Calculations on CuBe2GaS4 (I-4) with hybrid DFT (HSE06) yield a computed smallest direct band-gap energy E_g,dir of 3.40 eV and a computed E_g (with SOC) of 3.40 eV.
With r²SCAN+D4, we obtain for ZrSe3 (P2_1/m) a computed smallest direct band-gap energy E_g,dir of 0.98 eV.